| crystal | symmetry | method | V/N [Å³/atom] |
|---|---|---|---|
| ordered Sn0.5Ge0.5Te | No. 123 | PBE | 30.1 |